Simulation summary

With PBEsol on HSE06 geometries, we obtain for the N_As–V_As pair in zinc blende gallium arsenide [No. 216] (charge 0, spin 1/2, about C1 symmetry, nucleus: As with 4 Ga at 2.43 to 2.56 Å, 2.56 Å from the atom with the most spin) (remark: this charge is never the stable one) a ⁷⁵As nuclear quadrupole coupling constant of 26.7 MHz and a spin density integrated over the atom's Voronoi cell of 0.065 electrons.
Calculations on As on Si's site next to a vacancy of Si in 4H-SiC [P63mc] (4H polytype, charge -1, spin 1, on the quasi-cubic site of Si and the quasi-cubic site of Si, about C1 symmetry, nucleus: As with 4 C at 1.82 to 1.95 Å, part of the defect, 4.88 Å from the atom with the most spin) with r2SCAN on HSE06 geometries yield a ⁷⁵As nuclear quadrupole coupling constant of -78.6 MHz and a spin density integrated over the atom's Voronoi cell of 0.002 electrons.
With PBEsol on HSE06 geometries, we obtain for As_O in β-gallium oxide [No. 12] (charge +2, spin 1/2, on the O site with 3 Ga at a mean 1.91 Å, about C1 symmetry, nucleus: As with 1 O at 1.83 Å and 2 Ga at 2.31 to 2.48 Å, part of the defect and with the most spin) (remark: this charge is never the stable one) a ⁷⁵As nuclear quadrupole coupling constant of -308 MHz and a spin density integrated over the atom's Voronoi cell of 0.497 electrons.
Calculations on the Al_Si–As_Si pair in α-quartz silica (charge +1, spin 1/2, about C1 symmetry, nucleus: As with 4 O at 1.65 to 1.68 Å, part of the defect, 4.05 Å from the atom with the most spin) with DD-PBE0 on HSE06 geometries (remark: HSE06, which gave the structure, may spread the hole too far) yield a ⁷⁵As nuclear quadrupole coupling constant of -36.4 MHz and a spin density integrated over the atom's Voronoi cell of 0.000 electrons.
Calculations on As on N's site in wurtzite GaN [P63mc] (charge +1, spin 1/2, about C1 symmetry, nucleus: As with 4 Ga at 2.28 to 2.36 Å, part of the defect and with the most spin) with DD-PBE0 on HSE06 geometries yield a ⁷⁵As nuclear quadrupole coupling constant of 225 MHz and a spin density integrated over the atom's Voronoi cell of 0.374 electrons.
Calculations on the As_Si–Zn_Si pair in diamond cubic silicon (charge 0, spin 1/2, about Cs symmetry, nucleus: As with 3 Si at 2.39 Å and 1 Zn at 2.45 Å, part of the defect, 3.93 Å from the atom with the most spin) with DD-PBE0 on HSE06 geometries yield a ⁷⁵As nuclear quadrupole coupling constant of -101 MHz and a spin density integrated over the atom's Voronoi cell of 0.005 electrons.
With PBEsol on HSE06 geometries, we obtain for As_N in β-silicon nitride [No. 176] (charge -1, spin 1/2, on the N site with 3 Si at a mean 1.74 Å, about C1 symmetry, nucleus: As with 3 Si at 2.15 to 2.25 Å, part of the defect, 2.25 Å from the atom with the most spin) (remark: this charge is never the stable one) a ⁷⁵As nuclear quadrupole coupling constant of 42.8 MHz and a spin density integrated over the atom's Voronoi cell of 0.006 electrons.
Calculations on As_O in α-alumina (charge 0, spin 1/2, about C2 symmetry, nucleus: As with 4 Al at 2.15 to 2.28 Å, part of the defect and with the most spin) with PBEsol on HSE06 geometries yield a ⁷⁵As nuclear quadrupole coupling constant of 333 MHz and a spin density integrated over the atom's Voronoi cell of 0.552 electrons.
With DD-PBE0 on HSE06 geometries, we obtain for As_O in monoclinic zirconia [No. 14] (charge +2, spin 1/2, on the O site with 3 Zr at a mean 2.09 Å, about C1 symmetry, nucleus: As with 1 O at 1.90 Å and 3 Zr at 2.58 to 2.86 Å, part of the defect and with the most spin) (remark: this charge is never the stable one) a ⁷⁵As nuclear quadrupole coupling constant of -359 MHz and a spin density integrated over the atom's Voronoi cell of 0.509 electrons.
With HSE06, we obtain for the As_C–V_C pair in cubic diamond (carbon) (charge +1, spin 1, about D3d symmetry, nucleus: As with 6 C at 2.02 Å, part of the defect, 2.02 Å from the atom with the most spin) a ⁷⁵As nuclear quadrupole coupling constant of 57.0 MHz, an asymmetry parameter η of 0.00, a spin density integrated over the atom's Voronoi cell of -0.025 electrons, a s-orbital spin population in the atom's PAW sphere of -0.024 electrons, an atomic p spin population ρp (PAW sphere) of -0.081 electrons and a d contribution to the site's PAW-sphere spin magnetisation of 0.091 electrons.
Calculations on As_Al in 2H-aluminum nitride (charge -3, spin 1/2, about C1 symmetry, nucleus: As with 1 N at 2.01 Å and 2 Al at 2.52 to 2.58 Å, part of the defect and with the most spin) with r2SCAN on HSE06 geometries (remark: this charge is never the stable one) yield a ⁷⁵As nuclear quadrupole coupling constant of -324 MHz and a spin density integrated over the atom's Voronoi cell of 0.444 electrons.